Calculated properties

| crystal | system | method | remark | nuclear quadrupole coupling constant C_Q of ⁶⁷Zn [MHz] | electric field gradient asymmetry parameter |
|---|---|---|---|---|---|
| amorphous Ga-Zn oxide (Ga:Zn = 2:1) | Zn atom (with a share of the trapped electrons; neighbours O at 1.91 and 1.96 Å; nearest metal Ga at 2.32 Å; 1.83 Å from the defect) at an O vacancy holding one H (charge -1; as H on metal; the missing O was bonded to 2 Ga and 1 Zn; nearest metals Ga at 1.4 Å, Zn at 1.8 Å, Ga at 2.2 Å, Ga at 3.1 Å and Ga at 3.2 Å) | HSE06 on r2SCAN geometries | such values missed their lab check; a learned potential made the glass; metals trap two of the electrons | 45.3 | 0.57 |